Computed values

[DFT (PBEsol)] triclinic CdGaAlSSe3 (P1), (001) plane strained biaxially by -2%: volume = 24.1 Å³/atom
[r2SCAN+D3(BJ)] tetragonal KNaLiVSe4 (I-4) (remark: doubtful): mean electronic relative permittivity = 5.481, long-wavelength refractive index (mean over directions) = 2.341
[WC] Mg2InN (P63/mmc): density of states within about 0.2 eV of the Fermi level = 0.273 states/eV per atom
[DFT (PBEsol)] monoclinic RbCsTl2BrCl3 (Pm) (remark: without LO-TO splitting): top optical phonon = 140 cm-1
[DFT (r2SCAN)] monoclinic Ag2In (Cm): density of states within about 0.2 eV of the Fermi level = 0.293 states/eV per atom
[r2SCAN+D3(BJ)] trigonal PtSSe (P3m1), at 4 gigapascals: lattice constant a = 3.638 Å, lattice constant c = 18.77 Å, density = 9.452 g/cm³, mean distance to the nearest neighbour = 2.436 Å, shortest distance from S to its first shell of neighbours = 2.401 Å, longest distance from S to its first shell of neighbours = 2.410 Å
[M06-SX] monoclinic Na2ScMnSe4 (P2/m): net moment = 0.50 μB/atom
[hybrid DFT (HSE06)] LaYAgAl (P4mm): computed band gap = 0.00 eV
[DFT (r2SCAN)] Sn2HfGeN4 (Cm), +3% uniaxial strain along [010], other dimensions held: lowest optical phonon at the zone centre (negative if imaginary) = 81.81 cm⁻¹, mean electronic relative permittivity = 8.415, long-wavelength refractive index (mean over directions) = 2.901
[DFT (PBEsol)] ZnMoO4 (I41/a): mean electron mass = 1.02 m_e
[TPSS] monoclinic pentalithium gallate (Li5GaO4) (P2/m), lattice parameters set to Li5InO4 values: computed band gap = 3.03 eV
[DFT (LDA)] NbNiRhAl3 (I4/mmm): energy of formation = -0.68 eV/atom
[ωB97X] orthorhombic selenium(IV) oxide (SeO2) (Ima2): computed smallest direct gap = 9.159 eV
[PET-MAD-S 1.6 (machine-learned potential)] monoclinic Sr5CaO6 (C2/m): shear modulus (Hill average) = 61.14 GPa, Young's modulus (Hill average) = 150.3 GPa, Poisson's ratio (Hill average) = 0.229, longitudinal speed of sound in a polycrystal = 6.042 km/s, transverse speed of sound in a polycrystal = 3.583 km/s, elastic Debye temperature = 462.3 K
[DFT (PBEsol)] monoclinic Mg2VO4 (C2/m): density = 3.423 g/cm³, mean distance to the nearest neighbour = 1.912 Å, lattice constant a = 10.89 Å, lattice constant b = 3.156 Å, lattice constant c = 4.913 Å, β of the conventional cell = 109.9 °; vs measured: Mg2VO4 (spinel, Fd-3m): density = 3.66 g/cm³ (X-ray density)
[hybrid DFT (HSE06)] tetragonal Sc3HgGa2 (P4/mmm) (remark: without LO-TO splitting): top optical phonon = 231 cm-1